Simulation summary

We ran DFT-r2SCAN on a TiGe(211) slab [Pnma, orthorhombic] and found that its WF is 4.11 eV.

When Ga2RhNi [Fm-3m, cubic] is calculated with DFT-r2SCAN, the formation enthalpy is -0.48 eV per atom.

When the (001) surface of LiNb2S4 [C2/m] is calculated with r2SCAN+rVV10, the WF is 3.61 eV.

When ZrSc2N3 [P63/mmc, hexagonal] is calculated with DFT-r2SCAN, the computed energy band gap is 0.00 eV.

When LiZrCu4 [F-43m] is calculated with DFT-r2SCAN, the bulk modulus B0 is 121 GPa.

When an Au3Pt2Ba(21-30) slab [P6/mmm, hexagonal] is calculated with DFT-r2SCAN, the surface energy is 1.07 J m-2.

We ran r2SCAN+rVV10 on InAlS2 [C2/c] and found that its V/N is 24.5 A^3/atom.

We ran DFT-r2SCAN on monocalcium gallate [Fd-3m, cubic] and found that its bulk modulus B0 is 166 GPa.

When GaMo2B2 [Pmmn, orthorhombic] is calculated with DFT-r2SCAN, the ρ_calc is 8.50 g cm⁻³, the energy above the convex hull of competing phases is 33 meV per atom, the cohesion energy is 5.69 eV per atom and the total DOS at the Fermi energy is 0.22 per eV per atom.

When an Au2PtY(001) slab [Pmmn, orthorhombic] is calculated with RPBE (remark: on (001), nearest to Au), the activation barrier Ea for dissociating gaseous CO2 on the surface, calculated with the RPBE functional is 1.69 eV, the ETS for CO2 dissociation in RPBE is 1.69 eV and the RPBE dissociative adsorption energy of CO2 (adjacent fragments) is 1.30 eV.

When Ti26La4N39 [P1, triclinic] is calculated with DFT-r2SCAN, the formation enthalpy is -1.61 eV per atom.

We ran r2SCAN+rVV10 on Al6Cd2Te11 [P1, triclinic] and found that its shear modulus is 18 GPa and its modulus of elasticity is 46 GPa.

When TaLi7O6 [R3, rhombohedral] is calculated with DFT-r2SCAN, the r2SCAN electronic dielectric constant is 3.23.

When Nb20TaSc2S40 [P-1, triclinic] is calculated with DFT-r2SCAN (remark: the magnetic order is undecided), the magnetic moment per atom is 0.02 μ_B/atom.

We ran DFT-r2SCAN on Bi2PbNi [Pnma, orthorhombic] and found that its computed energy band gap is 0.00 eV.

When Be2GeSiP4 [I-42m, tetragonal] is calculated with r2SCAN+rVV10, the V/N is 16.9 A^3/atom.